Simulation summary

compound & space group & functional & computed band gap [eV] \\
\hline
SrMnSi$_2$ & I4/mmm & SCAN & 0.00 \\